{"compound": "CePa9O20", "space_group": "P-1", "method": "r2SCAN meta-GGA", "average Bader volume of Ce [Å3]": 16.8, "average Bader volume of Pa [Å3]": 16.3, "average Bader volume of O [Å3]": 12.4}
{"compound": "BiAu₂Tb₅", "space_group": "#140", "method": "r2SCAN meta-GGA", "average Bader volume of Tb [Å3]": 21.1, "average Bader volume of Au [Å3]": 33.8, "average Bader volume of Bi [Å3]": 42.8}
{"compound": "Au₂BaAs₄", "space_group": "#70", "method": "r²SCAN+rVV10", "average Bader volume of Ba [Å3]": 27.0, "average Bader volume of Au [Å3]": 27.5, "average Bader volume of As [Å3]": 23.1}
{"compound": "C₁₀H₁₀CdCl₄N₂", "space_group": "#15", "method": "r²SCAN+rVV10", "average Bader volume of N [Å3]": 12.4, "average Bader volume of H [Å3]": 4.6, "average Bader volume of Cd [Å3]": 15.9, "average Bader volume of C [Å3]": 9.9, "average Bader volume of Cl [Å3]": 30.9}
{"compound": "Ta₂HfP", "space_group": "#63", "method": "r2SCAN meta-GGA", "average Bader volume of Hf [Å3]": 14.9, "average Bader volume of Ta [Å3]": 17.9, "average Bader volume of P [Å3]": 18.0}
{"compound": "Pt₃ZrMg₂", "space_group": "#123", "method": "r2SCAN meta-GGA", "average Bader volume of Mg [Å3]": 5.1, "average Bader volume of Zr [Å3]": 13.0, "average Bader volume of Pt [Å3]": 25.0}
{"compound": "Zn₂NaCs₃H₈", "space_group": "#164", "method": "r2SCAN meta-GGA", "average Bader volume of Cs [Å3]": 38.2, "average Bader volume of Na [Å3]": 10.6, "average Bader volume of Zn [Å3]": 16.6, "average Bader volume of H [Å3]": 13.7}
{"compound": "Al₂CuRh", "space_group": "#123", "method": "r2SCAN meta-GGA", "average Bader volume of Rh [Å3]": 23.7, "average Bader volume of Cu [Å3]": 16.4, "average Bader volume of Al [Å3]": 6.2}
{"compound": "CuRh₂Fe", "space_group": "#225", "method": "r2SCAN meta-GGA", "average Bader volume of Fe [Å3]": 10.0, "average Bader volume of Rh [Å3]": 15.7, "average Bader volume of Cu [Å3]": 10.5}
{"compound": "Ga₄Rh₃", "space_group": "#166", "method": "r2SCAN meta-GGA", "average Bader volume of Rh [Å3]": 17.3, "average Bader volume of Ga [Å3]": 12.9}
{"compound": "K₂CsBO₃", "space_group": "#59", "method": "r2SCAN meta-GGA", "average Bader volume of Cs [Å3]": 35.1, "average Bader volume of K [Å3]": 18.6, "average Bader volume of B [Å3]": 1.7, "average Bader volume of O [Å3]": 18.0}
{"compound": "Ra₂PoO", "space_group": "#129", "method": "r²SCAN+rVV10", "average Bader volume of Ra [Å3]": 32.4, "average Bader volume of Po [Å3]": 60.6, "average Bader volume of O [Å3]": 17.2}
{"compound": "Ca5Y", "space_group": "P2/m", "method": "r2SCAN meta-GGA", "average Bader volume of Ca [Å3]": 29.6, "average Bader volume of Y [Å3]": 89.5}
{"compound": "LuLaS₃", "space_group": "#63", "method": "r2SCAN meta-GGA", "average Bader volume of La [Å3]": 20.6, "average Bader volume of Lu [Å3]": 13.7, "average Bader volume of S [Å3]": 28.0}
{"compound": "BiInMg₄", "space_group": "#123", "method": "r2SCAN meta-GGA", "average Bader volume of Mg [Å3]": 8.9, "average Bader volume of In [Å3]": 63.6, "average Bader volume of Bi [Å3]": 61.6}
{"compound": "AgCu₃", "space_group": "#47", "method": "r2SCAN meta-GGA", "average Bader volume of Cu [Å3]": 11.9, "average Bader volume of Ag [Å3]": 16.1}
{"compound": "SnPt₂Ce", "space_group": "#194", "method": "r2SCAN meta-GGA", "average Bader volume of Ce [Å3]": 19.1, "average Bader volume of Pt [Å3]": 23.0, "average Bader volume of Sn [Å3]": 19.8}
{"compound": "PbO", "space_group": "#64", "method": "r²SCAN+rVV10", "average Bader volume of Pb [Å3]": 23.9, "average Bader volume of O [Å3]": 13.5}
{"compound": "Ta6Rh5Pt", "space_group": "Immm", "method": "r2SCAN meta-GGA", "average Bader volume of Ta [Å3]": 13.7, "average Bader volume of Rh [Å3]": 17.3, "average Bader volume of Pt [Å3]": 19.5}
{"compound": "Mo₂Ba₃O₉", "space_group": "#167", "method": "r2SCAN meta-GGA", "average Bader volume of Ba [Å3]": 22.7, "average Bader volume of Mo [Å3]": 8.6, "average Bader volume of O [Å3]": 13.4}
{"compound": "Sr8Mn3N9", "space_group": "P21/c", "method": "r2SCAN meta-GGA", "average Bader volume of Sr [Å3]": 18.9, "average Bader volume of Mn [Å3]": 15.8, "average Bader volume of N [Å3]": 18.3}
{"compound": "In₄RhSc₅", "space_group": "#123", "method": "r2SCAN meta-GGA", "average Bader volume of Sc [Å3]": 13.0, "average Bader volume of Rh [Å3]": 25.2, "average Bader volume of In [Å3]": 30.4}
{"compound": "FrNbAs₂O₈", "space_group": "#12", "method": "r2SCAN meta-GGA", "average Bader volume of Fr [Å3]": 42.0, "average Bader volume of Nb [Å3]": 8.8, "average Bader volume of As [Å3]": 8.2, "average Bader volume of O [Å3]": 17.3}
{"compound": "Ba6RhTe2I3", "space_group": "C2/m", "method": "r²SCAN+rVV10", "average Bader volume of Ba [Å3]": 30.9, "average Bader volume of Rh [Å3]": 44.9, "average Bader volume of Te [Å3]": 54.3, "average Bader volume of I [Å3]": 53.7}
{"compound": "Na2ReCl6", "space_group": "R-3", "method": "r²SCAN+rVV10", "average Bader volume of Na [Å3]": 9.4, "average Bader volume of Re [Å3]": 13.4, "average Bader volume of Cl [Å3]": 30.5}
{"compound": "C₇H₇NO", "space_group": "#14", "method": "r²SCAN+rVV10", "average Bader volume of C [Å3]": 9.6, "average Bader volume of H [Å3]": 6.2, "average Bader volume of O [Å3]": 18.5, "average Bader volume of N [Å3]": 10.6}
{"compound": "Bi₃Y₄Te", "space_group": "#139", "method": "r²SCAN+rVV10", "average Bader volume of Y [Å3]": 17.4, "average Bader volume of Bi [Å3]": 44.4, "average Bader volume of Te [Å3]": 42.0}
{"compound": "ScCuBi₂Se₅", "space_group": "#36", "method": "r²SCAN+rVV10", "average Bader volume of Bi [Å3]": 25.3, "average Bader volume of Cu [Å3]": 14.1, "average Bader volume of Sc [Å3]": 10.8, "average Bader volume of Se [Å3]": 29.9}
{"compound": "Ni₂BiSe₃", "space_group": "#164", "method": "r2SCAN meta-GGA", "average Bader volume of Bi [Å3]": 24.9, "average Bader volume of Ni [Å3]": 11.9, "average Bader volume of Se [Å3]": 23.9}
{"compound": "C₁₆H₁₈N₂S₂", "space_group": "#14", "method": "r²SCAN+rVV10", "average Bader volume of C [Å3]": 9.9, "average Bader volume of H [Å3]": 6.7, "average Bader volume of N [Å3]": 15.7, "average Bader volume of S [Å3]": 25.1}
{"compound": "Rh₂LaSi", "space_group": "#63", "method": "r2SCAN meta-GGA", "average Bader volume of La [Å3]": 20.5, "average Bader volume of Rh [Å3]": 21.1, "average Bader volume of Si [Å3]": 12.6}
{"compound": "lepidocrocite (FeO₂H)", "space_group": "#63", "method": "r²SCAN+U", "average Bader volume of Fe [Å3]": 7.7, "average Bader volume of O [Å3]": 13.1, "average Bader volume of H [Å3]": 1.2}